According to r2SCAN with HSE06 band edges, Sb incorporated on the Sn sublattice in Cu$_2$HgSnS$_4$ in I-42m has a unpaired electrons (charge +1) of 0.00 and a unpaired electrons (charge 0) of 1.
At the r2SCAN with HSE06 band edges level, a F vacancy in SrTaF$_7$ in P2$_1$/m (Wyckoff position 2e at (0.65, 0.25, 0.05)) (remark: further charges may be stable) shows a unpaired electrons (charge +1) of 0.00 and a unpaired electrons (charge 0) of 1.
At the r2SCAN with HSE06 band edges level, a Ti-on-Sr antisite defect in Sr$_5$Ti$_2$N$_6$ in C2/c (Wyckoff position 8f (0.16, 0.38, 0.72)) shows a unpaired electrons (charge +2) of 0.00, a unpaired electrons (charge +1) of 1 and a unpaired electrons (charge 0) of 2.
According to r2SCAN with HSE06 band edges, a Ti-on-Ca antisite defect in Ca$_4$TiN$_4$ in P-1 (crystallographic site 2i, (x, y, z) = (0.26, 0.77, 0.52)) (remark: further charges may be stable) has a unpaired electrons (charge +2) of 0.00 and a unpaired electrons (charge +1) of 1.
At the r2SCAN with HSE06 band edges level, Ca on Ba's site in Ba3Ca2Si2N6 in C2/c (site 4e at 0 0.1 0.25) shows a unpaired electrons (charge +1) of 1 and a unpaired electrons (charge 0) of 0.00.
At the r2SCAN with HSE06 band edges level, a Ca vacancy in CaGeO$_3$ in I4$_1$/a (Wyckoff position 16f (0.12, 0.0, 0.25)) (remark: further charges may be stable) shows a unpaired electrons (charge +2) of 0.00, a unpaired electrons (charge +1) of 1, a unpaired electrons (charge 0) of 0.00, a unpaired electrons (charge -1) of 1 and a unpaired electrons (charge -2) of 0.00.
According to r2SCAN with HSE06 band edges, Li on Mg's site in Na6MgS4 in P63mc has a unpaired electrons (charge +1) of 0.00, a unpaired electrons (charge 0) of 1 and a unpaired electrons (charge -1) of 0.00.
According to r2SCAN with HSE06 band edges, Zn incorporated on the In sublattice in Mg$_2$InSbN$_4$ in Pmn2$_1$ has a unpaired electrons (charge +2) of 1, a unpaired electrons (charge 0) of 1 and a unpaired electrons (charge -1) of 0.00.
According to r2SCAN with HSE06 band edges, Co incorporated on the Al sublattice in La$_4$Al$_2$O$_9$ in P2$_1$/c (Wyckoff position 4e at (0.15, 0.19, 0.62)) has a unpaired electrons (charge +1) of 5, a unpaired electrons (charge 0) of 4, a unpaired electrons (charge -1) of 3, a unpaired electrons (charge -2) of 2 and a unpaired electrons (charge -3) of 1.
According to r2SCAN with HSE06 band edges, Sr vacancy in Sr4RhTaO8 in Cmmm (site 4j at 0 0.15 0.5) (remark: further charges may be stable) has a unpaired electrons (charge -1) of 1 and a unpaired electrons (charge -2) of 0.00.
At the r2SCAN with HSE06 band edges level, Al on Y's site in YAl3N4 in Cm (remark: Its formation energy is below zero at every Fermi level, so either the crystal takes up this defect in bulk, or a competing phase that would limit it isn't listed) shows a unpaired electrons (charge +1) of 1 and a unpaired electrons (charge 0) of 0.00.
At the r2SCAN+rVV10 with HSE06 band edges level, Te on As's site in Sr3SnAs4 in Pnma (site 4c at 0.02 0.25 0.39) (remark: further charges may be stable) shows a unpaired electrons (charge +1) of 0.00 and a unpaired electrons (charge 0) of 1.
At the r2SCAN+rVV10 with HSE06 band edges level, Co on Bi's site in Cs3Bi2Br9 in P-3m1 (remark: further charges may be stable) shows a unpaired electrons (charge -1) of 3.
At the r2SCAN with HSE06 band edges level, C incorporated on the O sublattice in Na$_2$PdP$_2$O$_7$ in C2/c (Wyckoff position 8f (0.11, 0.22, 0.01)) shows a unpaired electrons (charge +1) of 1, a unpaired electrons (charge 0) of 0.00 and a unpaired electrons (charge -1) of 1.
At the r2SCAN with HSE06 band edges level, a Sc vacancy in YSc$_3$Se$_6$ in P2$_1$/m (Wyckoff position 2e at (0.17, 0.25, 0.6)) (remark: further charges may be stable) shows a unpaired electrons (charge +1) of 0.00, a unpaired electrons (charge -2) of 1 and a unpaired electrons (charge -3) of 0.00.
According to r2SCAN with HSE06 band edges, an O vacancy in Lu$_4$Zr$_3$O$_{12}$ in P1 (site 1a: 0.57 0.12 0.46) (remark: further charges may be stable) has a unpaired electrons (charge +2) of 0.00, a unpaired electrons (charge +1) of 1, a unpaired electrons (charge 0) of 0.00, a unpaired electrons (charge -1) of 1 and a unpaired electrons (charge -2) of 0.00.